Within DFT (r2SCAN), hexagonal AlMgY (P-62m) (wavelength: 532, thickness: 10) is found to have a CIELAB chroma C*_ab of 5, a flat-surface solar absorptance of 39 %, a light transmittance τ_v of a layer of thickness 10 nm under daylight illumination of 19 %, a bandwidth of hyperbolic dispersion of 0.00 eV and an absolute reflectance anisotropy between polarizations at 532 nm of 8 points.
Within r2SCAN+rVV10, monoclinic Ag2TmAsS4 (P2) is found to have an enthalpy of formation of -0.83 eV per atom.
Within DFT (PBEsol), Ni2SiP (Pmn21) (wavelength: 633, thickness: 10) is found to have a minimum plasma frequency over polarization directions of 4.23 eV, an ω_p,mid/ω_p,max (principal values) of 0.94, a power reflection coefficient at 633 nm of 49 %, a plasmonic figure of merit −ε′/ε″ at 633 nm of 0.00, a lightness L* of 75 and an a* of -2.
rhombohedral ThYSb2 (R-3m) was studied in DFT (r2SCAN), where its net magnetic moment μ equals 0.00 μB/atom.
RbZnPS4 (I-4) was studied in r2SCAN+rVV10, where its mass per unit volume equals 2.90 g/cm^3, its energy relative to competing phases equals 22 meV per atom and its cohesive energy E_c equals 3.47 eV per atom.
The (001) face of monoclinic Cu2Ac3Ge4 (C2/m) was studied in DFT (r2SCAN), where its work function equals 3.61 eV.
defect chalcopyrite In2HgSe4 was studied in HSE06 with spin-orbit coupling, where its Rashba parameter at the valence band maximum (HSE06) equals 0.01 eV Å, its HSE06-calculated overall uniaxial share of spin polarisation at the conduction band edge equals 50 %, its E_g^dir − E_g (HSE06+SOC) equals 0.00 eV and its ΔE_valley (VBM, HSE06) equals 0.000 meV.
Within hybrid DFT (HSE06), cubic ZrCdF6 (Fm-3m) is found to have a calculated bandgap energy of 8.20 eV.
orthorhombic TaSr2N3 (Cmc21) was studied in r2SCAN+rVV10, where its net magnetic moment μ equals 0.00 μB/atom.
4H-PbI2 (P63mc) was studied in r2SCAN, of the electrons alone, at long wavelengths, where its optical birefringence equals 0.310 and its RI equals 2.366. In the lab, PbI2 (P-3m1) shows a refractive index of 2.7.
Within DFT (r2SCAN), CaPd2P2 (I4/mmm) is found to have a ρ_ph(300 K) along the most conductive axis of 11.78 uOhm cm, an electrical resistivity anisotropy ratio (max/min) of 2.64, a phonon contribution to the resistivity at 77 K (Ziman formula, r2SCAN meta-GGA) of 3.48 uOhm cm, a phonon-limited (1/ρ)(dρ/dT) at T = 300 K from r2SCAN of 0.362 % per K, a Drude mean free time of electrons at 300 K from the r2SCAN functional of 9.4 fs and a r2SCAN plasma frequency of 5.10 eV.
Within PBEsol, for the best-conducting or the mean polarisation, tetragonal Ag2Tl3Te6 (I4/mmm) (wavelength: 633, thickness: 10) (remark: above a zero of ε1 at 2.30 eV that is too damped to count) is found to have an energy ħω_pl of the lowest plasma resonance (highest-conductivity or mean polarisation) of 12.22 eV.
Within DFT (r2SCAN), rhombohedral Mo6CdS8 (R-3) is found to have an enthalpy of formation of -0.80 eV per atom.
tetragonal ZnCsPS4 (I-4) was studied in r2SCAN+rVV10, where its atomic volume equals 26.8 Å³/atom.
cubic ZnSc3C (Pm-3m) was studied in DFT (LDA), where its enthalpy of formation equals -0.45 eV per atom.
Li5OBr3 (Immm) was studied in PBE0, where its enthalpy of formation equals -1.74 eV per atom.
triclinic Mo2Hg2O7 (P-1) was studied in DFT (r2SCAN), where its atomic volume equals 15.1 Å³/atom.
Within DFT (r2SCAN), rhombohedral VAlCa2O6 (R-3) is found to have an atomic volume of 10.3 Å³/atom.
Within vdW-DF-cx, K7O2Br3 (I4/mmm) is found to have a net magnetic moment μ of 0.00 μB/atom.
Within DFT (r2SCAN), orthorhombic PtMgGe (Pnma) (treated as non-magnetic) is found to have a mass per unit volume of 9.51 g/cm^3, a cohesive energy E_c of 4.40 eV per atom and a DOS at E_F of 0.289 per eV per atom.
Within hybrid DFT (HSE06), orthorhombic VLi2O2N (Cmcm) is found to have a calculated bandgap energy of 3.59 eV.
rhombohedral Zn4La3CaTe2 (R-3m) was studied in r2SCAN, from the Fermi surface, where its average plasma frequency equals 1.63 eV.
Within hybrid DFT (HSE06), BaZrSi3O9 (P-6c2) is found to have a calculated bandgap energy of 6.57 eV.
trigonal In4Rb2O7 (P-31m) was studied in r2SCAN+rVV10, where its mass per unit volume equals 6.13 g/cm^3, its energy relative to competing phases equals 21 meV per atom and its cohesive energy E_c equals 4.30 eV per atom. Experimentally, In4Rb2O7 (P-31m) has a density of 6.13 g/cm³ (calculated from X-ray cell).